DFT results

* MnAuZn (P-62m): DFT-r2SCAN ε$_{2}$^inter(3 eV) 8.3, ε$_{2}$^inter(5 eV) 6.3
* ZnRu$_{2}$Zr (No. 123): DFT-r2SCAN g(E$_{F}$) 0.85 per eV per atom